Computed values

YRh4Ga6 (space group P-6m2, hexagonal) was studied in r2SCAN, where its stiffness coefficient c11 equals 190 GPa, its stiffness coefficient c12 equals 125 GPa, its stiffness coefficient c13 equals 129 GPa, its stiffness coefficient c33 equals 185 GPa and its stiffness coefficient c44 equals 42.2 GPa.

YCoF5 (space group C2/c) was studied in r²SCAN+U, where its stiffness coefficient c46 equals -10.0 GPa.

Within r²SCAN+rVV10, BaBi2O4 (space group R-3m) (remark: elastically unstable) is found to have a stiffness coefficient c11 of 108 GPa, a stiffness coefficient c12 of 97.7 GPa, a stiffness coefficient c13 of 28.4 GPa, a stiffness coefficient c33 of 59.3 GPa, a stiffness coefficient c44 of 1.0 GPa and a stiffness coefficient c14 of -3.1 GPa.

Within r²SCAN+rVV10, Bi4GeS7 (space group P-3m1, trigonal) is found to have a stiffness coefficient c11 of 99.6 GPa, a stiffness coefficient c12 of 27.8 GPa, a stiffness coefficient c13 of 20.4 GPa, a stiffness coefficient c33 of 40.3 GPa, a stiffness coefficient c44 of 19.1 GPa and a stiffness coefficient c14 of 9.1 GPa.

TiCoRhSn (space group F-43m, cubic) was studied in r2SCAN, where its stiffness coefficient c11 equals 237 GPa, its stiffness coefficient c12 equals 153 GPa and its stiffness coefficient c44 equals 103 GPa.

Within r²SCAN+U+rVV10, C7H13FeNO9 (space group P-1, triclinic) is found to have a stiffness coefficient c24 of 7.3 GPa, a stiffness coefficient c25 of 9.4 GPa, a stiffness coefficient c26 of 4.8 GPa, a stiffness coefficient c34 of 6.7 GPa, a stiffness coefficient c35 of 14.2 GPa and a stiffness coefficient c36 of 4.4 GPa.

Within r2SCAN, Ca2Rh4GeAs3 (space group P-4m2, tetragonal) is found to have a stiffness coefficient c11 of 175 GPa, a stiffness coefficient c12 of 93.4 GPa, a stiffness coefficient c13 of 109 GPa, a stiffness coefficient c33 of 202 GPa, a stiffness coefficient c44 of 50.1 GPa and a stiffness coefficient c66 of 47.0 GPa.

CsSb2F7 (space group C2/c, monoclinic) was studied in r2SCAN, where its stiffness coefficient c11 equals 41.5 GPa, its stiffness coefficient c12 equals 13.8 GPa, its stiffness coefficient c13 equals 12.1 GPa, its stiffness coefficient c22 equals 31.3 GPa, its stiffness coefficient c23 equals 9.8 GPa and its stiffness coefficient c33 equals 24.7 GPa.

Sc12C5N (space group C2/m) was studied in r2SCAN, where its stiffness coefficient c44 equals 14.2 GPa, its stiffness coefficient c55 equals 14.5 GPa, its stiffness coefficient c66 equals 78.0 GPa, its stiffness coefficient c15 equals 12.0 GPa, its stiffness coefficient c25 equals -11.9 GPa and its stiffness coefficient c35 equals 0.0 GPa.

Na7Co2O6 (space group Cc, monoclinic) was studied in r²SCAN+U, where its stiffness coefficient c44 equals 25.4 GPa, its stiffness coefficient c55 equals 18.8 GPa, its stiffness coefficient c66 equals 16.3 GPa, its stiffness coefficient c15 equals -5.0 GPa, its stiffness coefficient c25 equals -8.3 GPa and its stiffness coefficient c35 equals -4.8 GPa.

Y3Cu2Si4 (space group C2/m) was studied in r2SCAN, where its stiffness coefficient c44 equals 81.3 GPa, its stiffness coefficient c55 equals 70.6 GPa, its stiffness coefficient c66 equals 78.4 GPa, its stiffness coefficient c15 equals -21.9 GPa, its stiffness coefficient c25 equals -4.0 GPa and its stiffness coefficient c35 equals -24.7 GPa.

Within r2SCAN, MnPd3Pt2 (space group Cmmm, orthorhombic) is found to have a stiffness coefficient c11 of 253 GPa, a stiffness coefficient c12 of 176 GPa, a stiffness coefficient c13 of 176 GPa, a stiffness coefficient c22 of 256 GPa, a stiffness coefficient c23 of 152 GPa and a stiffness coefficient c33 of 255 GPa.

Nb2Co2Au (space group P4/mbm, tetragonal) was studied in r2SCAN, where its stiffness coefficient c11 equals 310 GPa, its stiffness coefficient c12 equals 131 GPa, its stiffness coefficient c13 equals 140 GPa, its stiffness coefficient c33 equals 296 GPa, its stiffness coefficient c44 equals 94.5 GPa and its stiffness coefficient c66 equals 109 GPa.

Within r²SCAN+U, BaNi(SO4)2 (space group C2/m, monoclinic) is found to have a stiffness coefficient c11 of 74.2 GPa, a stiffness coefficient c12 of 39.9 GPa, a stiffness coefficient c13 of 20.0 GPa, a stiffness coefficient c22 of 159 GPa, a stiffness coefficient c23 of 66.1 GPa and a stiffness coefficient c33 of 112 GPa.

Ba6In5N (space group R-3c, rhombohedral) was studied in r2SCAN, where its stiffness coefficient c11 equals 43.6 GPa, its stiffness coefficient c12 equals 19.5 GPa, its stiffness coefficient c13 equals 19.1 GPa, its stiffness coefficient c33 equals 51.0 GPa, its stiffness coefficient c44 equals 17.7 GPa and its stiffness coefficient c14 equals 3.7 GPa.

ZrTi2Al5 (space group I4/mmm, tetragonal) was studied in r2SCAN, where its stiffness coefficient c11 equals 202 GPa, its stiffness coefficient c12 equals 80.7 GPa, its stiffness coefficient c13 equals 65.2 GPa, its stiffness coefficient c33 equals 212 GPa, its stiffness coefficient c44 equals 106 GPa and its stiffness coefficient c66 equals 92.0 GPa.